First-principles data

a parallel bilayer of WS2 sliding from AbA BcB to AbA CaC stacking, at +4% biaxial strain, sites lettered from the bottom, anions in capitals by LDA (remark: not checked against measurements) -> γ$_{DW}$ (shear, Frenkel-Kontorova) 1.018 eV/nm, formation energy of a tensile domain wall within the FK model 1.626 eV/nm, Frenkel–Kontorova soliton width for a tensile wall 5.42 nm
a parallel bilayer of MoS2 sliding from AbA BcB to AbA CaC stacking, under a vertical pressure of 0.5 GPa, sites lettered from the bottom, anions in capitals by optB86b-vdW (remark: not checked against measurements; sensitive to the choice of valence shells) -> γ$_{DW}$ (shear, Frenkel-Kontorova) 1.029 eV/nm, formation energy of a tensile domain wall within the FK model 1.663 eV/nm, Frenkel–Kontorova soliton width for a tensile wall 5.81 nm
parallel-stacked bilayer BN sliding from the Ab Bc to the Ab Ca configuration, ε$_{xx}$ = ε$_{yy}$ = -2%, atomic planes listed from the bottom, A/B/C for anions and a/b/c for cations by optB86b-vdW (remark: not checked against measurements; sensitive to the choice of valence shells) -> γ$_{DW}$ (shear, Frenkel-Kontorova) 0.707 eV/nm, formation energy of a tensile domain wall within the FK model 1.175 eV/nm, Frenkel–Kontorova soliton width for a tensile wall 11.59 nm
antiparallel BL SnSe$_{2}$ in the AbC AcB → AbC BaC sliding transition, ε$_{xx}$ = ε$_{yy}$ = +4%, atomic planes listed from the bottom, A/B/C for anions and a/b/c for cations by LDA (remark: not checked against measurements) -> γ$_{DW}$ (shear, Frenkel-Kontorova) 0.929 eV/nm, formation energy of a tensile domain wall within the FK model 1.467 eV/nm, Frenkel–Kontorova soliton width for a tensile wall 3.31 nm
bilayer α-In$_{2}$Se$_{3}$ (tetrahedral sides facing each other) sliding from AcBbA BcCaB to AcBbA CaAbC stacking, ε$_{xx}$ = ε$_{yy}$ = -4%, atomic planes listed from the bottom, A/B/C for anions and a/b/c for cations by rev-vdW-DF2 (remark: not checked against measurements; a layer's own planes slip at some shifts, so it may keep its form only by symmetry; sensitive to the choice of valence shells) -> γ$_{DW}$ (shear, Frenkel-Kontorova) 0.585 eV/nm, formation energy of a tensile domain wall within the FK model 1.119 eV/nm, Frenkel–Kontorova soliton width for a tensile wall 7.42 nm